DFT results

Rh3Pt on Ru(0001) at a strain of −2%, a temperature of 200 °C and a pressure of 10000 Pa by RPBE (remark: counted from water less hydrogen) => energy of adsorbed oxygen 0.83 eV
Pt on Rh(111) at 180 °C and 10000 Pa with +0.5% applied strain by VASP (RPBE) (remark: counted from water less hydrogen) => energy of adsorbed oxygen 1.94 eV
Ir3Au on Ru(0001) at a strain of −1%, a temperature of 130 °C and a pressure of 10000 Pa by VASP (RPBE) (remark: counted from water less hydrogen) => energy of adsorbed oxygen 1.05 eV
Os-covered Ru(0001) held at 85 °C under 100 Pa by our DFT code (PBE) (remark: counted from water less hydrogen) => energy of adsorbed oxygen -0.12 eV
Au3Ag on Au(111) at a strain of +2%, a temperature of 300 °C and a pressure of 100 Pa by RPBE (remark: counted from water less hydrogen) => energy of adsorbed oxygen 2.27 eV
Os3Pd-covered Os(0001) at P = 100 Pa and T = 300 °C by RPBE (remark: counted from water less hydrogen) => energy of adsorbed oxygen -0.40 eV
Os(0001) surface under +2% strain at 75 °C and 100 Pa by RPBE (remark: counted from water less hydrogen) => energy of adsorbed oxygen -0.20 eV
Os3Ru on Os(0001) at a strain of +2%, a temperature of 400 °C and a pressure of 1 Pa by RPBE (remark: counted from water less hydrogen) => energy of adsorbed oxygen -0.36 eV
Os overlayer on Re/Ru(0001) held at 100 Pa and 400 °C by RPBE (remark: counted from water less hydrogen) => energy of adsorbed oxygen -0.02 eV
Ir/Re/Ru(0001) at +1.5% strain, 150 °C, 100 Pa by our DFT code (PBE) (remark: counted from water less hydrogen) => energy of adsorbed oxygen 1.31 eV
Pt3Ru-covered Rh(111) at P = 100 Pa and T = 250 °C by our DFT code (PBE) (remark: counted from water less hydrogen) => energy of adsorbed oxygen 1.17 eV
(111) surface of rhodium at 100 Pa and 85 °C by RPBE (remark: counted from water less hydrogen) => energy of adsorbed oxygen 0.67 eV
Ir(111) surface under +2% strain at 300 °C and 100 Pa by our DFT code (PBE) (remark: counted from water less hydrogen) => energy of adsorbed oxygen 0.95 eV
Cu/Rh(111) at +2% strain, 95 °C, 10000 Pa by RPBE (remark: counted from water less hydrogen) => energy of adsorbed oxygen 0.67 eV